DFT results

With SevenNet-0 (machine-learned potential), we obtain for MnCo₂Pb (space group Fm3̄m, cubic) (uniaxial [001] strain of +1.5%) a volume of 14 Å³ per atom.

Calculations on Ge₂Si₃C₂ (space group R3m, rhombohedral) (under 3 GPa pressure) with DFT (r2SCAN) yield a volume of 15 Å³ per atom.